Within r2SCAN+rVV10, Ga2GeN4Zn in I-42m, no. 121 (temperature: 300) is found to have a lattice thermal conductivity in its best direction at 300 K by the Boltzmann equation in r2SCAN of 95.75 W/(m K), a mean lattice thermal conductivity with one isotope of each element at 300 K by the Boltzmann equation in r2SCAN of 103.48 W/(m K), a share of the heat-carrying phonons' scattering that is by four-phonon collisions at 300 K by the Boltzmann equation in r2SCAN of 3.2 %, a free path beyond which half of the heat is carried at 300 K by the Boltzmann equation in r2SCAN of 367.0 nm, a lattice thermal conductivity along a at 300 K by the Boltzmann equation in r2SCAN of 91.68 W/(m K) and a lattice thermal conductivity along b at 300 K by the Boltzmann equation in r2SCAN of 91.68 W/(m K).
In2Se3 in R3m (temperature: 300) was studied in r2SCAN+rVV10, where its lattice thermal conductivity in its best direction at 300 K by the Boltzmann equation in r2SCAN equals 4.57 W/(m K), its mean lattice thermal conductivity with one isotope of each element at 300 K by the Boltzmann equation in r2SCAN equals 3.39 W/(m K), its share of the heat-carrying phonons' scattering that is by four-phonon collisions at 300 K by the Boltzmann equation in r2SCAN equals 9.8 %, its free path beyond which half of the heat is carried at 300 K by the Boltzmann equation in r2SCAN equals 29.2 nm, its lattice thermal conductivity along a at 300 K by the Boltzmann equation in r2SCAN equals 4.57 W/(m K) and its lattice thermal conductivity along b at 300 K by the Boltzmann equation in r2SCAN equals 4.57 W/(m K). In the lab, In2Se3 (β, R-3m) shows a thermal conductivity of 60 W/(m K) (in the basal plane, 35 nm thick layer, micro-Raman with FEA).
Within r2SCAN+rVV10, KBa2AlTe4 in Pnma (temperature: 300) is found to have a lattice thermal conductivity in its best direction at 300 K by the Boltzmann equation in r2SCAN of 0.39 W/(m K), a mean lattice thermal conductivity with one isotope of each element at 300 K by the Boltzmann equation in r2SCAN of 0.37 W/(m K), a share of the heat-carrying phonons' scattering that is by four-phonon collisions at 300 K by the Boltzmann equation in r2SCAN of 16.7 %, a free path beyond which half of the heat is carried at 300 K by the Boltzmann equation in r2SCAN of 5.5 nm, a lattice thermal conductivity along a at 300 K by the Boltzmann equation in r2SCAN of 0.37 W/(m K) and a lattice thermal conductivity along b at 300 K by the Boltzmann equation in r2SCAN of 0.39 W/(m K).
LiNa2P7 in P-1, no. 2 (temperature: 300) was studied in r2SCAN, where its lattice thermal conductivity in its best direction at 300 K by the Boltzmann equation in r2SCAN equals 0.85 W/(m K), its mean lattice thermal conductivity with one isotope of each element at 300 K by the Boltzmann equation in r2SCAN equals 0.68 W/(m K), its share of the heat-carrying phonons' scattering that is by four-phonon collisions at 300 K by the Boltzmann equation in r2SCAN equals 14.0 %, its free path beyond which half of the heat is carried at 300 K by the Boltzmann equation in r2SCAN equals 14.8 nm, its lattice thermal conductivity along a at 300 K by the Boltzmann equation in r2SCAN equals 0.80 W/(m K) and its lattice thermal conductivity along b at 300 K by the Boltzmann equation in r2SCAN equals 0.72 W/(m K).
Cu3Hg2Ga3Ge4Te16 in P-4 was studied in r2SCAN, where its lattice thermal conductivity in its best direction at 300 K by the Boltzmann equation in r2SCAN equals 1.43 W/(m K).
Within r2SCAN, MgBe3Se4 in I-42m (temperature: 300) is found to have a lattice thermal conductivity in its best direction at 300 K by the Boltzmann equation in r2SCAN of 27.02 W/(m K), a mean lattice thermal conductivity with one isotope of each element at 300 K by the Boltzmann equation in r2SCAN of 30.97 W/(m K), a share of the heat-carrying phonons' scattering that is by four-phonon collisions at 300 K by the Boltzmann equation in r2SCAN of 6.1 %, a free path beyond which half of the heat is carried at 300 K by the Boltzmann equation in r2SCAN of 133.5 nm, a lattice thermal conductivity along a at 300 K by the Boltzmann equation in r2SCAN of 27.02 W/(m K) and a lattice thermal conductivity along b at 300 K by the Boltzmann equation in r2SCAN of 27.02 W/(m K).
Within r2SCAN, O4PtSn in P2/m, no. 10 (temperature: 300) is found to have a lattice thermal conductivity in its best direction at 300 K by the Boltzmann equation in r2SCAN of 44.54 W/(m K), a mean lattice thermal conductivity with one isotope of each element at 300 K by the Boltzmann equation in r2SCAN of 29.39 W/(m K), a share of the heat-carrying phonons' scattering that is by four-phonon collisions at 300 K by the Boltzmann equation in r2SCAN of 15.7 %, a free path beyond which half of the heat is carried at 300 K by the Boltzmann equation in r2SCAN of 53.1 nm, a lattice thermal conductivity along a at 300 K by the Boltzmann equation in r2SCAN of 20.17 W/(m K) and a lattice thermal conductivity along b at 300 K by the Boltzmann equation in r2SCAN of 44.54 W/(m K).
tungstic oxide in P6, no. 168 (temperature: 300) was studied in r2SCAN, where its lattice thermal conductivity in its best direction at 300 K by the Boltzmann equation in r2SCAN equals 9.10 W/(m K), its mean lattice thermal conductivity with one isotope of each element at 300 K by the Boltzmann equation in r2SCAN equals 4.93 W/(m K), its share of the heat-carrying phonons' scattering that is by four-phonon collisions at 300 K by the Boltzmann equation in r2SCAN equals 6.3 %, its free path beyond which half of the heat is carried at 300 K by the Boltzmann equation in r2SCAN equals 20.7 nm, its lattice thermal conductivity along a at 300 K by the Boltzmann equation in r2SCAN equals 2.72 W/(m K) and its lattice thermal conductivity along b at 300 K by the Boltzmann equation in r2SCAN equals 2.72 W/(m K).